## clean NiSi(010) (Pnma setting, b the shortest axis), surface Ni atom (bonded to 5 Si, and to C and Ni of the adsorbate; 0.3 Å above the adsorbate-free surface's top heavy atom) beside intact adsorbed Ni(CO)4, surface coverage 0.89 nm⁻²
PBEsol ΔSCF on r²SCAN+rVV10 geometries results
remark: its lab check passed, but had no case like this; the thin slab distorts; the surface is metastable, as it has a lower form; partly dissociated, with a bond stretched by over 18%; its calibration, in a metal, may not carry over; at best metastable, as a reacted form is lower
Ni 2p3/2 core-level binding energy relative to EF (calibrated against one experimental peak): 853.37 eV

## bare (111)-oriented nickel surface, surface Ni atom (bonded to 9 Ni, and to C and Mo of the adsorbate; 0.1 Å above the adsorbate-free surface's top heavy atom; one of 2 alike) beside reacted Mo(CO)6 (split into C5MoO5 (on Ni) and CO (on Ni)), surface coverage 1.20 nm⁻²
RPBE ΔSCF on r²SCAN+rVV10 geometries results
remark: its lab check passed, but had no case like this; its calibration, in a metal, may not carry over; other products may be lower; about the mean of a spin-split line
Ni 2p3/2 core-level binding energy relative to EF (calibrated against one experimental peak): 851.86 eV